Computed values

the aqueous cleavage of the Si-N bond of Si(OSi(OH)3)(OH)2-NHSiH3 (a cluster model of nitride with silica on it) by F⁻ (3 further explicit waters, etchant at 1 mol/L, associative path) was studied in ωB97M-V/SMD//B3LYP-D4 (remark: this method missed its lab check), where its ΔGPC relative to isolated reactants (T = 25 °C) equals -14.2 kJ/mol. Within HSE06 on r²SCAN geometries, an H atom (neighbours In at 1.84 Å (which has 5 O), In at 2.23 Å (5 O); nearest O at 2.63 and 2.82 Å) at an O vacancy holding one H (charge -1; as H on metal; the missing O was bonded to 2 In and 2 Zn; nearest metals In at 2.2 Å, In at 2.2 Å, Zn at 2.5 Å, Zn at 2.9 Å and Zn at 3.0 Å) in amorphous oxide with a metal composition of In:Ga:Zn = 2:1:2 (remark: such values missed their lab check, which had only other elements; a learned potential made the glass; it may ionize in a larger cell; metals trap two of the electrons, and in HSE06 such forms are almost never as stable as charge +1; includes a lasting rearrangement of the glass) is found to have a ²H QCC (C_Q) of 0.035 MHz and an asymmetry parameter of the nuclear quadrupole interaction of 0.72. a single Cu adatom on Mo(110) with Mn in a quarter of its top layer was studied in r²SCAN+rVV10 (remark: this method missed its lab check on metal adatoms; the added element's arrangement is assumed), where its adatom adsorption energy, E_ads = E(slab+atom) − E(slab) − E(atom) equals -3.684 eV. H loss from CH3NH2* to give CH3NH* and H* on the Si-terminated (10-11) facet of hexagonal-phase MoSi2 was studied in optB88-vdW//rev-vdW-DF2 (remark: not checked against measurements), where its energy change of the surface reaction, each species adsorbed on its own equals -0.59 eV.